H interstitial near the amorphous HfO2/amorphous In2O3 interface, 0.6 Å into the amorphous In2O3 from interface 1, bonded to 1 O at charge +1, bonded to 2 Hf + 1 In at charge -1
functional: HISS
remark: one site in one model; a metastable level in HSE06; the same calculation in HSE06 missed its lab check
transition level above valence band of amorphous In2O3 (0/-1): 1.31 eV